{"compound": "Co4NiPtCu2", "space_group": "P2/m", "method": "r²SCAN", "near-Fermi-level density of states (DOS, window half-width ≈ 0.2 eV) [states/eV per atom]": 0.826, "spin polarisation of the electronic states near the Fermi level [%]": -67.72, "maximum atom-resolved spin moment [Bohr magnetons]": 2.023}
{"compound": "Pb2CuHgO4", "space_group": "P4/mmm", "method": "PET-OMat-S (machine-learned potential)", "mean atomic volume [Å³/atom]": 17.2}
{"compound": "GeSi3O8", "space_group": "C2", "system": "-2.4% uniaxial strain along [100], other dimensions held", "method": "LDA", "electron band mass [m_0]": 0.58}
{"compound": "Ba2HfPbO6", "space_group": "P4/mmm", "system": "+2.4% uniaxial strain along [001]", "method": "PET-OMAD-S+D3(BJ) (machine-learned potential)", "mean atomic volume [Å³/atom]": 14.9}